Computed values

compound  symmetry  case  method  remark  ballistic conductance relative to the clean film along the same crystal direction
cubic Al  Fm-3m, #225  freestanding 0.69 nm (111) film, 3-atomic-layer slab, ordered F adsorption on the top side at a coverage of 7.3 × 10¹⁴ atoms/cm², conduction along [1-21] at 300 K  RPBE on rescaled r2SCAN geometries  not checked against measurements; partly reconstructed from the ideal cut  1.12